First-principles data

- TiN (100), bare, reaction [C4H10N]* + Mo(CO)6 → [C4H10N]Mo(CO)5* + CO at a full inhibitor layer of butylamine (bound by BuNH2 → C4H10N* + ½ H2; 5.6 per nm²), less one molecule per cell,, A = 1.78 nm² per cell: r2SCAN+rVV10 (remark: not checked against measurements; from a constrained structure, not a true saddle) transition-state energy (relative to the separated reactants) 1.25 eV, activation barrier (from the adsorbed state) 1.73 eV
- 0.50 ML O/W(110) in the (2×1) phase (3-fold hollow sites), inhibitor layer of aniline (bound by aniline → C6H6N* + ½ H2), A = 1.70 nm² per cell: optB88-vdW//r2SCAN+rVV10 (remark: r2SCAN+rVV10 missed its lab check on layers' densities and losses) saturation coverage (until sites run out or further molecules gain over 0.6 eV less than the first) 3.5 molecules per nm²
- a-HfO2 with a surface OH coverage of 6.7 per nm², H2O adsorbed on a full inhibitor layer of isopropanol (bound by iPrOH + OH* → C3H7O* + H2O; 5.0 per nm²), A = 1.19 nm² per cell: r2SCAN+rVV10 (remark: one patch of a glass that a learned potential made) shortest distance from the molecule's O to the surface's Hf 2.31 Å, shortest distance from the molecule's H to the surface's O 1.83 Å, net Bader charge of the adsorbed molecule 0.01 e
- bare copper(111), reaction Ru(tmm)(CO)3 → Ru(tmm)(CO)2* + CO* (Ru(tmm)(CO)3 = tricarbonyl(trimethylenemethane)ruthenium) at a full inhibitor layer of thiophene (bound by thiophene → C4H3S* + ½ H2; 4.7 per nm²), less one molecule per cell,, A = 1.48 nm² per cell: rev-vdW-DF2//r2SCAN+rVV10 (remark: not checked against measurements; the inhibitors move aside, over an unknown barrier) reaction energy (from the separated reactants to the adsorbed products) 0.05 eV
- dried amorphous SiO2, with strained, exposed Si and 1.4 free OH per nm², reaction O-[C3H9Si]* + HfCl4 → O-HfCl3* + [C3H9Si]Cl at a full inhibitor layer of (dimethylamino)trimethylsilane (bound by SiMe3(NMe2) → SiC3H9* + C2H6N*; 0.7 per nm²), 1.45 nm² cell: r2SCAN+rVV10 (remark: one patch of a glass that a learned potential made; the slab has a lower form) Bader charge of the reacting O atom at the transition state -1.55 e, Bader charge of the reacting Si atom at the transition state 2.87 e, Bader charge of the reacting Hf atom at the transition state 2.49 e, Bader charge of the reacting Cl atom at the transition state -0.67 e
- bare ruthenium(0001), reaction C3H8N* + H2O → NMe3 + OH* at a full inhibitor layer of trimethylamine (bound by NMe3 → C3H8N* + ½ H2; 3.2 per nm²), A = 1.57 nm² per cell: rev-vdW-DF2//r2SCAN+rVV10 (remark: r2SCAN+rVV10 missed its lab check on layers' densities and losses; includes a rearrangement of the surface) activation barrier (from the adsorbed state) 0.98 eV
- non-crystalline RuO2 skin on Ru(0001) carrying 3.8 OH groups per nm² (native oxide of ruthenium, modelled), reaction [C2H3O2]* + Ru(EtCp)2 → EtCp* + [C2H3O2]Ru(EtCp) (Ru(EtCp)2 = bis(ethylcyclopentadienyl)ruthenium) at a full inhibitor layer of acetic acid (bound by AcOH + OH* → C2H3O2* + H2O; 3.8 per nm²), A = 1.57 nm² per cell: rev-vdW-DF2//r2SCAN+rVV10 (remark: not checked against measurements; its electronic state is in doubt; one patch of a glass that a learned potential made) reaction energy (from the separated reactants to the separated products) 2.61 eV
- bare molybdenum(110), reaction MoO2Cl2 → MoO2Cl* + Cl* at a full inhibitor layer of iodoethane (bound by EtI → C2H5* + I*; 2.6 per nm²), less one molecule per cell,, A = 1.54 nm² per cell: optB88-vdW//r2SCAN+rVV10 (remark: not checked against measurements; the inhibitors move aside, over an unknown barrier) reaction energy (from the separated reactants to the adsorbed products) -4.52 eV
- amorphous Al2O3 with 7.2 OH per nm², reaction C7H18NO3Si* + H* → C7H19NO3Si at a full inhibitor layer of (3-aminopropyl)triethoxysilane (bound by APTES + H* → SiC7H18NO2* + C2H6O; 0.9 per nm²), 1.11 nm² cell: ωB97M-V//r2SCAN+rVV10 (remark: r2SCAN+rVV10 missed its lab check on layers' densities and losses; one patch of a glass that a learned potential made; the slab has a lower form) activation barrier 0.87 eV, largest barrier from a minimum on the path itself 0.98 eV, reaction energy (to the adsorbed products) 0.72 eV, reaction energy (to the separated products) 2.77 eV, desorption energy of the gaseous product 2.05 eV